Computed values

Hf₂SnSiO₈ in #119, -1.5% biaxial strain in the (110) plane by LAK -> calculated minimum direct band gap 4.553 eV